Computed values

| crystal | space group | case | method | remark | result |
|---|---|---|---|---|---|
| amorphous In-Ga oxide (In:Ga = 1:5) | - | O atom (bonded to 3 Ga; 2.87 Å from the defect) at interstitial H (charge +1; as a hydroxyl; nearest metals Ga at 2.3 Å, Ga at 2.6 Å, Ga at 2.6 Å, Ga at 2.7 Å and Ga at 2.9 Å) | r2SCAN meta-GGA | not checked against measurements; a learned potential made the glass; without the cell's charged background, about 0.2 eV higher per unit of positive charge; with the core hole its sign may differ | initial-state oxygen 1s core-electron binding energy minus its mean value in the film without defects 0.17 eV; initial-state O 1s core-level shift (CLS) from the same atom's binding energy in the pristine structure 0.18 eV |
| amorphous SiO2 with 4.1 OH/nm² | - | reaction O-H* + Hf(OiPr)4 → O-Hf(OiPr)3* + iPrOH (Hf(OiPr)4 = tetraisopropoxohafnium) at a full inhibitor layer of acetic acid (bound by AcOH + OH* → C2H3O2* + H2O; 3.4 per nm²), less one molecule per cell,, 1.45 nm² supercell | r2SCAN+rVV10 | not checked against measurements; one patch of a glass that a learned potential made; the separated products may be too high; the slab has a lower form | ΔE_r for non-interacting reactants going to non-interacting products -0.85 eV |
| thermal (plasma-free) ALD of Ru on Ru(0001), Ru(CO)5 + HCOOH chemistry | - | doses: 10 Pa for 2 s then 100 Pa for 10 s, with 5 s purges | a mean-field microkinetic model on rev-vdW-DF2 (worse than guessing on published processes) | this model missed its lab check; the model has no sink for the precursor's carbon, so any that stays limits growth; unlimited, CVD-like growth from an endless supply of gas, with solid C favoured | net Ru GPC at 100 °C 2.8 atoms/nm²; net Ru GPC at 200 °C 2000 atoms/nm²; net Ru GPC at 300 °C 130000 atoms/nm²; net Ru GPC at 400 °C 130000 atoms/nm² |
| c-silicon | - | substitutional iron impurity, charge -1, spin 5/2, about Td symmetry, nucleus: Si with 4 Si at 2.35 to 2.36 Å, 5.94 Å from the atom with the most spin, mean of 12 alike | DD-PBE0 on HSE06 geometries | the isotropic part lacks core polarization | isotropic part of the ²⁹Si hyperfine tensor -3.51 MHz; ²⁹Si anisotropic hyperfine parameter b (with A∥ = a + 2b) -0.57 MHz |
| Si-O bond breaking by acid hydrolysis (H3O⁺, aqueous) in the SiF3-OSiF3 cluster model of SiO2 | - | 3 added explicit waters, c(etchant) = 1 mol/L, along the associative path | r2SCAN-D4/SMD//B3LYP-D4 | this method missed its lab check; probably too high, as the hydronium must stay beside the bond | Gibbs free energy of the reactant complex relative to the separated reactants at 25 °C 34.6 kJ mol⁻¹; G(first intermediate, adduct) − G(separated reactants) at 25 °C 40.3 kJ mol⁻¹; TS2 free energy referenced to the free reactants (H-transfer step, T = 25 °C) 46.8 kJ mol⁻¹; Gibbs energy ΔG of the 2nd intermediate (addition complex) relative to the infinitely separated reactants at 25 °C 41.8 kJ mol⁻¹; TS3 free energy vs. free reactants (H transfer with Si-O bond rupture, 25 °C) 58.0 kJ mol⁻¹; Gibbs free energy of the product complex relative to the separated reactants at 25 °C 37.1 kJ mol⁻¹ |
| L10 PdZn | P4/mmm | - | r2SCAN meta-GGA | not checked against measurements | ballistic-limit conductance per cross-sectional area, current crossing the (001) plane 0.923 ×10¹⁵ S/m²; ballistic-limit conductance per cross-sectional area, current crossing the (100) plane 0.626 ×10¹⁵ S/m²; ballistic-limit conductance per cross-sectional area, current crossing the (110) plane 0.535 ×10¹⁵ S/m²; ballistic-limit conductance per cross-sectional area, current crossing the (101) plane 0.700 ×10¹⁵ S/m²; ballistic-limit conductance per cross-sectional area, current crossing the (111) plane 0.662 ×10¹⁵ S/m²; ⟨G/A⟩ in the ballistic limit, averaged over all plane normals 0.686 ×10¹⁵ S/m² |
| amorphous InGaZnO4 | - | O atom (bonded to 1 In, 1 Ga and 2 Zn; 2.97 Å from the defect) at an O vacancy (charge 0; the missing O was bonded to 1 In and 2 Zn; nearest metals Zn at 1.9 Å, In at 1.9 Å, Zn at 2.3 Å, Ga at 2.8 Å and Ga at 3.0 Å) | r2SCAN meta-GGA | such values missed their lab check; a learned potential made the glass | C_Q(¹⁷O) -2.84 MHz; electric field gradient asymmetry parameter 0.70 |
| bare tungsten(110) | - | tetraisopropoxohafnium adsorbed on a full inhibitor layer of acetic acid (bound by AcOH → C2H3O2* + ½ H2; 7.4 per nm²), less one molecule per cell,, A = 1.48 nm², P = 10 Pa | transition-state theory on r2SCAN+rVV10 | not checked against measurements; with estimated vibrations | log10 of the equilibrium site occupancy (fraction of sites) by the intact molecule at 250 °C, neglecting reactions -9.5 |
| the aqueous oxidation of the Si-Si bond of Si(SiH3)2(OH)-SiH3 (a cluster model of silicon) by H2O2 | - | 1 further explicit water, etchant at 1 mol/L, multistep oxidation | LC-ωPBE-D3(BJ)/SMD//B3LYP-D4 | this method missed its lab check; the change with temperature is unreliable | log10 of the per-bond transition state theory rate in s⁻¹ at 80 °C in 1 M etchant -9.8 |
| RbHg2 | Imma | structure optimized with r2SCAN, axes chosen so that c > b > a | HSE06 hybrid DFT | - | ballistic-limit conductance per cross-sectional area, current crossing the (111) plane 0.357 ×10¹⁵ S/m² |
| the gas-phase dissociation AlFBr2 → AlBr2 + F | - | - | PBE0-D3(BJ)//ωB97X-D3(BJ) | not checked against measurements | D_0 6.25 eV |
| monoclinic zirconia | P21/c | carbon incorporated on the oxygen sublattice, defect charge -2, O site with CN = 4, host d(O–Zr) = 2.15–2.27 Å | r2SCAN meta-GGA | - | Zr Bader charge averaged over 3 atoms located 2.1 Å from the center of the defect 2.50 e; Zr Bader charge (one atom, 2.2 Å from the defect center) 2.50 e; O Bader charge (one atom, 2.6 Å from the defect center) -1.29 e; O Bader charge averaged over 2 atoms located 2.7 Å from the center of the defect -1.36 e; O Bader charge averaged over 2 atoms located 2.8 Å from the center of the defect -1.35 e; O Bader charge averaged over 2 atoms located 3.0 Å from the center of the defect -1.31 e |
| tetragonal germanium dioxide | - | - | r2SCAN+rVV10 with PBEsol's Born charges and ε∞ | this method missed its lab check | static dielectric constant (at 0 K) 12.8 |
| In-Ga-Zn oxide (amorphous, 5:1:6 metal atomic ratio) | - | O atom (bonded to 2 In and 1 Zn; 3.16 Å from the defect) at an O vacancy holding one H (charge -1; as H on metal; the missing O was bonded to 1 In, 1 Ga and 2 Zn; nearest metals Zn at 2.0 Å, In at 2.1 Å, Zn at 2.3 Å, Ga at 2.4 Å and Zn at 2.9 Å) | r2SCAN meta-GGA | such values missed their lab check; a learned potential made the glass; it may ionize in a larger cell; metals trap two of the electrons, and in HSE06 such forms are almost never as stable as charge +1 | C_Q(¹⁷O) 4.08 MHz; electric field gradient asymmetry parameter 0.31 |
| H-covered GaN(0001) with a 2×2 N-adatom reconstruction | - | reaction In(CH3)3(g) + H* → In(CH3)2* + CH4(g) (exchange with a surface group; the molecule's C atom bonds to the surface group's H atom, and the rest of the molecule stays on the surface) at a surface N adatom, 1.05 nm² surface cell | r2SCAN+rVV10 | - | d(C–H) at the TS (bond formed) 1.44 Å; transition-state interatomic distance of the In–C bond broken in the reaction 2.46 Å; transition-state interatomic distance of the N–H bond broken in the reaction 1.33 Å; lower bound on the imaginary mode frequency at the first-order saddle point 1438 cm-1 |
| HfZrO4 (HZO) | Pc | platinum interstitial defect, ordered alloy, at the energy minimum of the migration path | DFT (PBEsol) | a rival form or path lies close; not checked against measurements | minimum principal component of the elastic dipole tensor for q = 0 (positive = expansive) 22.6 eV; middle principal value of the elastic dipole tensor P_ij at q = 0 (positive = expands the crystal) 29.2 eV; maximum eigenvalue of the elastic dipole tensor P_ij for q = 0 (positive = expansive) 34.3 eV |